According to scalar-relativistic LDA, a pair of neutral Pd and Cd atoms in vacuum (zero of energy at infinitely separated atoms, lowest electronic state obtained) (remark: not checked against measurements) has an interaction energy (1.4 Å apart) of 41.80 eV, an interaction energy (1.5 Å apart) of 26.28 eV, an interaction energy (1.6 Å apart) of 16.04 eV, an interaction energy (1.8 Å apart) of 5.017 eV, an interaction energy (2 Å apart) of 0.510 eV and an interaction energy (2.2 Å apart) of -1.141 eV.